Q: What does AM05 give for AuSbO2 in R-3m?
A: The D(E) averaged from about 0.2 eV below to about 0.2 eV above EF is 0.865 states/eV per atom and the mean magnitude of the group velocity on the Fermi surface is 3.471 10⁵ m/s.

Q: What does GGA-PBEsol give for Ba2AlGeP in P21/m (remark: without LO-TO splitting)?
A: The maximum zone-center phonon frequency (no LO-TO splitting) is 447 cm^-1.

Task: estimate the PBE+U result for CdZnCr3O8 in P63mc.
Answer: average volume per atom 12 A^3/atom

Q: What does HISS give for LiAgAl2Se4 in I-4?
A: The calculated minimum direct band gap is 3.723 eV, the reciprocal of the direction-averaged inverse hole effective mass is 1.323 m_e, the G_VRH is 20.80 GPa, the polycrystalline Young's modulus (Hill) is 54.77 GPa, the elastic stiffness coefficient c11 is 69.40 GPa and the elastic stiffness coefficient c12 is 36.84 GPa.